Formula; Space group; Theory; Result
Ru7Ga3; C2/m, no. 12; PBEsol; lowest Γ-point phonon frequency excluding acoustic modes (imaginary reported as negative) -46.71 1/cm
BaCa3Zn2N2As2; Pm, no. 6; PET-OMat-S (machine-learned potential); lowest Γ-point phonon frequency excluding acoustic modes (imaginary reported as negative) 68.44 1/cm
HfPd8; I4/mmm, no. 139; PET-OMat-S (machine-learned potential); lowest Γ-point phonon frequency excluding acoustic modes (imaginary reported as negative) 102.0 1/cm
C8H7ClO2Ru; P-1, no. 2; rVV10; lowest Γ-point phonon frequency excluding acoustic modes (imaginary reported as negative) 37.07 1/cm
ordered Ga0.25Al0.75P; Pmm2, no. 25; PBEsol; "lowest Γ-point phonon frequency excluding acoustic modes (imaginary reported as negative) 99.49 1/cm; average electronic part of the relative permittivity 8.886; mean long-wavelength refractive index 2.981"
VCr2AlB4; Pmmm, no. 47; SevenNet-l3i5 (machine-learned potential); lowest Γ-point phonon frequency excluding acoustic modes (imaginary reported as negative) 159.7 1/cm
In6N4PAs; P3m1, no. 156; PBEsol; lowest Γ-point phonon frequency excluding acoustic modes (imaginary reported as negative) 29.77 1/cm
In4B2Sb3As3; P-4m2, no. 115; PET-MAD-S 1.6 (machine-learned potential); lowest Γ-point phonon frequency excluding acoustic modes (imaginary reported as negative) 29.14 1/cm